Within r²SCAN+rVV10, the reaction As-As + H2O → As-OH + H-As of one molecule with one As-As bond in As2Se3 with an amorphous structure (at one 2.57 Å bond picked for a low transition state and for a low product, with the attacked As bonded to 2 Se and 1 As, and the leaving As to 2 Se and 1 As at angles of 97° and 98° to the bond, before the molecule comes) (remark: a learned potential made the glass) is found to have an atoms-in-molecules (AIM) charge on the As undergoing attack of 0.33 e and a net atomic charge of the leaving As from Bader analysis of 0.36 e.